First-principles data

amorphous SiO₂ surface model (OH coverage = 4.1 nm⁻²), band of the Si-O stretch of OH bonded to Si (mixed with the bend of OH bonded to Si; motion of the slab's own bonds; the highest in wavenumber of 3 such; one mode per cell) at the reacting site after the step O-H* + SiMe3Cl → O-SiMe3* + HCl, 1.5 nm² cell; DFT (PBEsol) (remark: one small patch, and a learned potential made the glass; the product may have lower forms); average bond length for the stretching mode 1.602 Å